Q: What does GGA-PBEsol give for sodium- and gallium-codoped wurtzite ZnO, with 4.17% and 4.17% of cation sites occupied, respectively (cell and ions relaxed to zero stress, single Zn₄₄Na₂Ga₂O₄₈ SQS cell) (remark: not checked against measurements)?
A: The open-circuit longitudinal sound velocity along the c axis is 6.28 km s⁻¹.